DFT results

Q: What does DFT-HSE06 give for monoclinic AgAl12Cu4IrPt2 (space group Cm)?
A: The calculated E_gap is 0.0 eV.

Task: estimate the DFT-PBEsol result for a (111)-oriented surface of cubic Ra2Sn (space group Fm-3m) (t_film = 19.6 Å).
Answer: calculated E_gap 0.0 eV